The initial uptake of (2,4-dimethylpentadienyl)(ethylcyclopentadienyl)ruthenium after the inhibitor 3-hexyne (100 Pa; a full layer wherever it stays) on adsorbate-free Ru(0001) against model SiOCH (methylated a-SiO2, 2.8 Si-bound CH3 and 1.4 OH per square nanometre) (precursor pressure of 10 Pa) was studied in transition-state theory on rev-vdW-DF2//r2SCAN+rVV10 (no better than guessing on published processes) (remark: this method missed its lab check on sticking probabilities; first steps on ideal surfaces, not a film's selectivity; one patch of a glass that a learned potential made; the slab may have a lower form; this approach missed its lab check on selectivity; uptake on Ru(0001) is rough; uptake on SiOCH may be too low), where its decadic logarithm of the uptake rate ratio r(Ru(0001))/r(SiOCH) at 250 °C equals -10.1 and its decadic logarithm of the uptake rate ratio r(Ru(0001))/r(SiOCH) at 350 °C equals -8.7.